Calculations on ceria (cerium(IV) oxide) (Fm3̄m) with Boltzmann equation in r2SCAN+U yield a wave-like tunneling fraction of the lattice thermal conductivity at room temperature from the Boltzmann transport equation with r2SCAN+U of 3.71 %, a r2SCAN+U Boltzmann-transport phonon thermal conductivity anisotropy factor (highest/lowest direction) at room temperature of 1.00, a lowest directional κL at room temperature (r2SCAN+U, phonon BTE) of 13.94 W/m·K, a mean relative phonon linewidth at room temperature (BTE, r2SCAN+U) of 2.23 % and a mean phonon thermal conductivity κph at room temperature calculated using r2SCAN with a Hubbard U correction of 13.9 W/m·K. Measurements on it find a thermal conductivity of 11.5 W/(m K) (ceramic, 310.9 K, bulk density 6.20 g/cm3).
With Boltzmann equation in r2SCAN+U, we obtain for double perovskite Ba2MnMoO6 (Fm-3m) a wave-like tunneling fraction of the lattice thermal conductivity at room temperature from the Boltzmann transport equation with r2SCAN+U of 9.84 % and a mean relative phonon linewidth at room temperature (BTE, r2SCAN+U) of 2.89 %.
With Boltzmann equation in r2SCAN+U, we obtain for NiSeO4 (Cmcm) a wave-like tunneling fraction of the lattice thermal conductivity at room temperature from the Boltzmann transport equation with r2SCAN+U of 2.25 % and a mean relative phonon linewidth at room temperature (r2SCAN+U) of 1.6 %.
Calculations on Sr2MnHfO6 (I4/m) with Boltzmann equation in r2SCAN+U yield a wave-like tunneling fraction of the lattice thermal conductivity at room temperature from the Boltzmann transport equation with r2SCAN+U of 12.00 % and a mean relative phonon linewidth at room temperature (BTE, r2SCAN+U) of 2.75 %.
Calculations on AuTaO4 (P-1) with Boltzmann equation in r2SCAN+U yield a wave-like tunneling fraction of the lattice thermal conductivity at room temperature from the Boltzmann transport equation with r2SCAN+U of 0.99 %, a r2SCAN+U Boltzmann-transport phonon thermal conductivity anisotropy factor (highest/lowest direction) at room temperature of 3.30, a lowest directional κL at room temperature (r2SCAN+U, phonon BTE) of 6.54 W/m·K, a mean relative phonon linewidth at room temperature (BTE, r2SCAN+U) of 1.00 %, a κl,avg (300 K, phonon BTE, r2SCAN+U) of 15.65 W/m·K and an orientationally averaged lattice contribution to the thermal conductivity for a crystallite size of 20 nm at room temperature (DFT+U, r2SCAN functional) of 4.01 W/m·K.
Calculations on mullite-type Bi₂Fe₄O₉ with Boltzmann equation in r2SCAN+U yield a wave-like tunneling fraction of the lattice thermal conductivity at room temperature from the Boltzmann transport equation with r2SCAN+U of 12.23 % and a mean relative phonon linewidth at room temperature (BTE, r2SCAN+U) of 3.01 %.
With Boltzmann equation in r2SCAN+U, we obtain for orthorhombic CoPt₃O₆ (Cmmm) a wave-like tunneling fraction of the lattice thermal conductivity at room temperature from the Boltzmann transport equation with r2SCAN+U of 0.65 % and a mean relative phonon linewidth at room temperature (BTE, r2SCAN+U) of 0.80 %.
With Boltzmann equation in r2SCAN+U+rVV10, we obtain for Ni3(AsO4)2 (Cmce) a wave-like tunneling fraction of the lattice thermal conductivity at room temperature from the Boltzmann transport equation with r2SCAN+U of 3.00 % and a mean relative phonon linewidth at room temperature (BTE, r2SCAN+U) of 1.20 %.
With Boltzmann equation in r2SCAN+U, we obtain for MgNiSiO4 (Pnma) a wave-like tunneling fraction of the lattice thermal conductivity at room temperature from the Boltzmann transport equation with r2SCAN+U of 4.00 % and a mean relative phonon linewidth at room temperature (BTE, r2SCAN+U) of 1.30 %.
With Boltzmann equation in r2SCAN+U, we obtain for ferrous orthosilicate olivine a wave-like tunneling fraction of the lattice thermal conductivity at room temperature from the Boltzmann transport equation with r2SCAN+U of 14.05 % and a mean relative phonon linewidth at room temperature (BTE, r2SCAN+U) of 3.18 %.
With Boltzmann equation in r2SCAN+U, we obtain for rhombohedral MgScTi(PO₄)₃ (R3c) a wave-like tunneling fraction of the lattice thermal conductivity at room temperature from the Boltzmann transport equation with r2SCAN+U of 33.30 %, a r2SCAN+U Boltzmann-transport phonon thermal conductivity anisotropy factor (highest/lowest direction) at room temperature of 1.10, a lowest directional κL at room temperature (r2SCAN+U, phonon BTE) of 2.16 W/m·K, a mean relative phonon linewidth at room temperature (BTE, r2SCAN+U) of 3.37 % and a mean phonon thermal conductivity κph at room temperature calculated using r2SCAN with a Hubbard U correction of 2.31 W/m·K.
Calculations on triclinic LaNiO₂(O₂) (P1̄) with Boltzmann equation in r2SCAN+U yield a wave-like tunneling fraction of the lattice thermal conductivity at room temperature from the Boltzmann transport equation with r2SCAN+U of 2.74 % and a mean relative phonon linewidth at room temperature (r2SCAN+U) of 2.5 %.
With Boltzmann equation in r2SCAN+U, we obtain for ZnMn2O4 (I41/amd) a wave-like tunneling fraction of the lattice thermal conductivity at room temperature from the Boltzmann transport equation with r2SCAN+U of 2.61 % and a mean relative phonon linewidth at room temperature (r2SCAN+U) of 1.4 %.
Calculations on rhombohedral TiNb₃O₆ (R3̄) with Boltzmann equation in r2SCAN+U yield a wave-like tunneling fraction of the lattice thermal conductivity at room temperature from the Boltzmann transport equation with r2SCAN+U of 2.53 %, a r2SCAN+U Boltzmann-transport phonon thermal conductivity anisotropy factor (highest/lowest direction) at room temperature of 1.18, a lowest directional κL at room temperature (r2SCAN+U, phonon BTE) of 11.60 W/m·K, a mean relative phonon linewidth at room temperature (BTE, r2SCAN+U) of 1.11 % and a mean phonon thermal conductivity κph at room temperature calculated using r2SCAN with a Hubbard U correction of 12.3 W/m·K.
With Boltzmann equation in r2SCAN+U, we obtain for farringtonite-type cobalt orthophosphate (P2₁/c) a wave-like tunneling fraction of the lattice thermal conductivity at room temperature from the Boltzmann transport equation with r2SCAN+U of 8.82 % and a mean relative phonon linewidth at room temperature (r2SCAN+U) of 2.2 %.
Calculations on orthorhombic barium monoferrite (BaFe₂O₄) (Cmc2₁) with Boltzmann equation in r2SCAN+U yield a wave-like tunneling fraction of the lattice thermal conductivity at room temperature from the Boltzmann transport equation with r2SCAN+U of 14.90 % and a mean relative phonon linewidth at room temperature (r2SCAN+U) of 2.6 %.